[rev-vdW-DF2] atomic O adsorbed on Mo(110) precovered with 2.3 (EtCp) per nm², 1.75 nm² cell: shortest bond from adsorbate O to surface Mo = 2.01 Å